DFT results

According to PBEsol, PtTi (space group P4/mmm, No. 123) has an enthalpy of formation of -0.9 eV atom⁻¹. At the PET-OMat-S (machine-learned potential) level, WNi8 (space group I4/mmm, No. 139) (-1.2% uniaxial deformation along [100]) shows an E_strain of 1.358 meV atom⁻¹ and a σ (uniaxial, tension positive) of -3.299 GPa. According to optB88-vdW, AgCuCoSn (space group Pmmm, No. 47) has a lowest Γ-point phonon frequency excluding acoustic modes (imaginary reported as negative) of 59.37 1/cm. According to rev-vdW-DF2, stibnite antimony trisulfide (space group Pnma, No. 62) (uniaxially strained by +1.5% along [001], zero transverse strain) has an electron effective mass m* of 0.42 m₀.